Compound & Case & Method & Remark & Sulfur 2p3/2 core-electron binding energy shift (ΔCEBE) from S bonded to 2 H in gaseous H2S [eV] \\
\hline
TMS-functionalized α-cristobalite SiO2(101) with 2.4 O-TMS and 2.4 OH per nm² & S atom (bonded to O of the surface; accepting 2 H bonds from O) of adsorbed atomic S, at a coverage of 0.61/nm² & PBEsol ΔSCF on r2SCAN+rVV10 geometries & not checked against measurements; one of several forms of this termination; at best metastable, as a reacted form is lower; less sure, as electrons probably drifted into a level that the hole pulls down & -2.48 \\